{"compound": "Mn₄WHf", "space_group": "F4̄3m, cubic", "system": "ε_[111] = +1.5%, uniaxial", "method": "GGA-PBEsol", "computed band gap [eV]": 0.00}
{"compound": "ordered Cd₀.₇₅Hg₀.₂₅Se", "space_group": "Pmm2, orthorhombic", "method": "evGW0@r²SCAN", "computed direct band gap [eV]": 0.803}
{"compound": "PbIrNb", "space_group": "F4̄3m, cubic", "method": "GGA-PBEsol", "G_H [GPa]": 58.60, "Young's modulus E in the Hill approximation [GPa]": 158.2, "elastic constant C11 [GPa]": 253.9, "elastic constant C12 [GPa]": 135.7, "elastic constant C44 [GPa]": 58.26}
{"compound": "Ge₂H₁₂B₂N₂", "space_group": "P2₁/c, monoclinic", "method": "rVV10", "computed band gap [eV]": 3.75}
{"compound": "Ba2CoZnO2S2", "space_group": "P3m1", "method": "TPSS", "total magnetic moment per atom [Bohr magnetons per atom]": 0.38}
{"compound": "Al₄NiPtAgCo", "space_group": "Pmmm, orthorhombic", "method": "HSE06 hybrid DFT", "remark": "doubtful: it relaxed to a cell whose proportions differ from the given one's by over 8%", "total magnetic moment per atom [Bohr magnetons per atom]": 0.21}
{"compound": "Al₅Ru₂Ta", "space_group": "I4/mmm, tetragonal", "method": "GGA-PBEsol", "remark": "without LO-TO splitting", "maximum zone-center phonon frequency (no LO-TO splitting) [cm-1]": 387}
{"compound": "1T-Gd2CCl2", "space_group": "P-3m1", "method": "rVV10", "formation enthalpy [eV atom⁻¹]": -1.65}
{"compound": "InAuCoSb", "space_group": "P1̄, triclinic", "method": "r2SCAN meta-GGA", "volume per atom [Å³/atom]": 19.7}
{"compound": "CuBa₂O₃", "space_group": "Immm, orthorhombic", "system": "(001) in-plane biaxial strain of +2.4%", "method": "PET-OMat-S (machine-learned potential)", "strain energy [meV/atom]": 7.747, "average in-plane stress (σ_xx + σ_yy)/2 (tensile > 0) [GPa]": 2.815}
{"compound": "CrPt4AuP", "space_group": "P4/mmm", "method": "GGA-PBEsol", "mean density of states in a window of roughly ±0.2 eV centred on E_F [states/eV per atom]": 0.739, "spin polarization around the Fermi energy [%]": 65.08, "G_H [GPa]": 60.62, "Young's modulus E in the Hill approximation [GPa]": 166.9, "elastic constant C11 [GPa]": 286.4, "elastic constant C12 [GPa]": 223.5}
{"compound": "BScN₂", "space_group": "P3̄m1, trigonal", "method": "HLE16", "electron effective mass [m₀]": 1.11}
{"compound": "W₅S₈", "space_group": "C2/m, monoclinic", "method": "r2SCAN meta-GGA", "volumetric mass density [g/cm^3]": 8.693, "average nearest-neighbor distance ⟨d_NN⟩ [Å]": 2.391, "cell length a [Å]": 11.35, "lattice parameter b [Å]": 6.874, "c [Å]": 7.999, "interaxial angle β in the conventional cell [degrees]": 134.0}
{"compound": "AlCu₅Mn", "space_group": "P4/mmm, tetragonal", "system": "in the unit cell of MnAu₅Al", "method": "HSE06 hybrid DFT", "mean density of states in a window of roughly ±0.4 eV centred on E_F [states/eV per atom]": 0.304, "largest local spin magnetic moment μ_spin [μB]": 4.706}
{"compound": "Ta₂BiNaO₆", "space_group": "Fm3̄m, cubic", "method": "MACE-MPA-0 (machine-learned potential)", "longitudinal sound velocity v_l (polycrystalline) [km s⁻¹]": 5.735, "aggregate shear-wave velocity V_S [km s⁻¹]": 2.865, "Debye temperature from elastic constants [K]": 406.0}
{"compound": "PbCoRuO₆", "space_group": "P312, trigonal", "system": "ε_[0001] = -1.5%, uniaxial", "method": "r2SCAN meta-GGA", "mean density of states in a window of roughly ±0.2 eV centred on E_F [states/eV per atom]": 0.309, "spin polarization around the Fermi energy [%]": 73.41, "largest local spin magnetic moment μ_spin [μB]": 1.156}